With r2SCAN, we obtain for ZrO<sub>2</sub> (polar orthorhombic, No. 29) doped with In and Ta on 6.25% and 6.25% of the cation sites respectively (zero stress, single Zr<sub>28</sub>In<sub>2</sub>Ta<sub>2</sub>O<sub>64</sub> SQS, single domain, axis 1 ∥ long axis, axis 3 ∥ P (fluorite reference)) (remark: not checked against measurements) an elastic constant C<sub>11</sub> of 327 GPa, an elastic constant C<sub>22</sub> of 380 GPa, an elastic constant C<sub>33</sub> of 373 GPa, an elastic constant C<sub>23</sub> of 125 GPa, an elastic constant C<sub>13</sub> of 93 GPa and an elastic constant C<sub>12</sub> of 127 GPa.

Calculations on wurtzite-type AlN with beryllium substituted on 25% and hafnium on 25% of the cation sites (zero stress, one Al<sub>24</sub>Be<sub>12</sub>Hf<sub>12</sub>N<sub>48</sub> special quasirandom structure (SQS), single-domain) with r2SCAN+rVV10 (remark: not checked against measurements) yield an elastic constant C<sub>11</sub> of 259 GPa, an elastic constant C<sub>12</sub> of 128 GPa, an elastic constant C<sub>13</sub> of 119 GPa, an elastic constant C<sub>33</sub> of 244 GPa and an elastic constant C<sub>44</sub> of 105 GPa.